First-principles data

Compound; Symmetry; System; Method; Remark; Enthalpy of formation [eV atom⁻¹]
NbMoN2; P-3m1; -; vdW-DF-cx; doubtful: it includes the strain energy of another functional's geometry; -0.94
Nb3Co3GeSi2; P-6; -; WC; doubtful: it includes the strain energy of another functional's geometry; -0.60
BaAl2B2O7; R32; -; PBEsol; -; -2.91
Heusler LiPd2Ge; -; -; PBEsol; -; -0.62
AgCu6In5; P3m1; -; PBEsol; -; 0.20
LuTaO4; Cmmm; -; PBE; doubtful: it includes the strain energy of another functional's geometry; -3.10
CsLuScCAs; P4mm; -; PBEsol; -; -0.39
ZnGa6SiN8; P-42m; -; AM05; doubtful: it includes the strain energy of another functional's geometry; -0.69
Sb4SSe5; -; 2D sheet; PBEsol; -; -0.24
TaV3C4; P-6m2; -; revPBE; doubtful: it includes the strain energy of another functional's geometry; -0.40
TiMoSe2Te2; Pm; -; PBE; doubtful: it includes the strain energy of another functional's geometry; -0.54
Ni2Te3O8; C2/c; -; PBE+U; -; -1.46